Calculated properties

Task: estimate the ωB97M-V//ωB97X-D3(BJ) result for gaseous Pt(CO)2(NCMe) (name: (acetonitrile)dicarbonylplatinum).
Answer: carbon 2p content of the orbital containing the added electron in the fragmented negative ion 64 %, oxygen 2p content of the orbital containing the added electron in the fragmented negative ion 23 %, excess-electron MO character beyond the occupied free-atom AO shells in the dissociated anion 13 % and spatial extent (rms radius) of the excess-electron orbital in the fragmented anion 2.4 Å